DFT results

monoclinic SnSiO3 (P2/c); the study of doping limits (r2SCAN, against HSE06's band edges); EF − EV at the p-type doping limit: 0.67 eV
tetragonal In2SeS2 (I4_1md); the study of doping limits (r2SCAN, against HSE06's band edges); EF − EV at the p-type doping limit: 0.48 eV
orthorhombic CuScSnS3 (Cmc2_1); the study of doping limits (r2SCAN+rVV10, against HSE06's band edges); EF − EV at the p-type doping limit: 0.22 eV
orthorhombic Cd2Zn2Te3Se (Cmm2); the study of doping limits (r2SCAN, against HSE06's band edges); EF − EV at the p-type doping limit: -0.38 eV; E_CBM − E_pin for n-type doping: -0.295 eV